Calculated properties

Compound	System	Theory	Remark	Energy relative to the polar form [meV per 4-atom cell]
SnS-type Ge2STe monolayer, GeS side up and GeTe side down	polar shift along the rectangular-cell diagonal, fully relaxed	PBEsol	not checked against measurements; the gap closes away from the polar form, so it's sensitive to the k-mesh	26.46
SnS-type monolayer of PbGeTe2 (Ge and Te above, Pb and Te below)	zigzag polar variant, lattice held at that of the polar form	r2SCAN	not checked against measurements	123.08